Computed values

Calculations on a Ni dopant on a Pd site in intermetallic PdAu7 [Fm-3m, #225] (1 in 4) with DFT (r2SCAN) yield a substitution energy of 0.94 eV.

With hybrid DFT (HSE06), we obtain for a Bi dopant on an As site in Th3P4-type Pa3As4 (1 in 16) (remark: doubtful: it includes the strain energy of another functional's geometry) a substitution energy of 2.19 eV.

With r2SCAN+D3(BJ)-ATM+SOC, we obtain for a Sn dopant on a Si site in Ta5B2Si [Fmmm, #69] (1 in 4) a substitution energy of 2.63 eV.

With DFT (LDA), we obtain for a Pt dopant on a Zn site in rock-salt zinc oxide [Fm-3m, #225] (1 in 27) (remark: doubtful: it includes the strain energy of another functional's geometry) a substitution energy of 4.11 eV.

With vdW-DF3-opt2, we obtain for a Cd dopant on an Ag site in silver copper indium telluride AgCuIn2Te4 [I-42m, #121] (1 in 4) (remark: doubtful: it includes the strain energy of another functional's geometry) a substitution energy of -0.15 eV.

With DFT (r2SCAN), we obtain for a Mg dopant on a Cu site in stannite copper cadmium germanium selenide [I-42m, #121] (1 in 8) a substitution energy of -1.24 eV.

With DFT (r2SCAN), we obtain for a Pd dopant on a Ni site (next to 4 Fe, 5 Ni and 3 Pt) in intermetallic Fe3Co2Pt3Ni4 [Pm, #6] (1 in 8) a substitution energy of 0.06 eV.

Calculations on Zr substituting for K in KNbO3 [Pm] (1 in 6) with MACE-MPA-0 (machine-learned potential) yield a substitution energy of -0.25 eV.

Calculations on a Mg dopant on an In site (next to 3 P and 1 Sb) in Al3In3P5Sb [Pm, #6] (1 in 6) with DFT (r2SCAN) yield a substitution energy of -0.24 eV.

Calculations on Cr substituting for Nb in TiNb2Mo3 [P4/mmm] (1 in 8) with DFT (r2SCAN) yield a substitution energy of 0.84 eV.

Calculations on Ir substituting for Al in L12 TiAl3 [Pm-3m] (1 in 24) with r2SCAN+rVV10 yield a substitution energy of -2.18 eV.

With PET-OMAD-S (machine-learned potential), we obtain for a B dopant on a C site (next to 3 Hf and 3 Zr) in Zr2Hf3C2N3 [Cm, #8] (1 in 6) a substitution energy of 1.10 eV.

Calculations on Si substituting for Al (site 1 of 2) in RhNiAl2 [P4/mmm] (1 in 12) with DFT-PBEsol yield a substitution energy of 0.48 eV.

With SevenNet-0 (machine-learned potential), we obtain for Fe substituting for Ta in TaSi2 [P3212] (1 in 9) a substitution energy of 1.56 eV.

Calculations on Ta substituting for Bi in skippenite (Bi2Se2Te) [R-3m] (1 in 14) with OFR2 (remark: doubtful: it includes the strain energy of another functional's geometry) yield a substitution energy of 0.68 eV.

Calculations on a Sn dopant on a Ga site (site 3 of 3) in indium gallium phosphide InGaP2 [P-4m2, #115] (1 in 8) with DFT-PBEsol yield a substitution energy of 1.42 eV.

With DFT-PBEsol, we obtain for Ga substituting for Al in CaAl2B2O7 [R32] (1 in 8) a substitution energy of 2.94 eV.

Calculations on a Si dopant on an As site in Ga5InP4As2 [C222, #21] (1 in 4) with DFT (LDA) (remark: doubtful: it includes the strain energy of another functional's geometry) yield a substitution energy of 1.37 eV.

Calculations on a vanadium dopant on a Ru site in B2 ruthenium aluminide (1 in 16) with DFT (r2SCAN) yield a substitution energy of 0.55 eV.

With hybrid DFT (HSE06), we obtain for a Sc dopant on a Pb site in K2PbO3 (potassium plumbate) [Cmc21, #36] (1 in 6) a substitution energy of -5.10 eV.

Calculations on a Sb dopant on a S site (next to 2 Cr) in lanthanum chromium sulfide LaCrS3 [Pnma, #62] (1 in 24) with DFT-PBEsol yield a substitution energy of 2.78 eV.

With DFT-PBEsol, we obtain for Mn substituting for Ni in Zr2NiAl8 [P4/mmm] (1 in 4) (remark: doubtful) a substitution energy of 0.70 eV.

With vdW-DF3-opt2, we obtain for Pb at a substitutional site in Rh (rhodium) [Fm-3m, #225] (1 in 27) (remark: doubtful: it includes the strain energy of another functional's geometry) a substitution energy of 1.02 eV.

Calculations on a Ge dopant on a Bi site in scandium thallium bismuth sulfide ScTl2BiS4 [P2/m, #10] (1 in 4) with DFT (LDA) (remark: doubtful: it includes the strain energy of another functional's geometry) yield a substitution energy of 0.59 eV.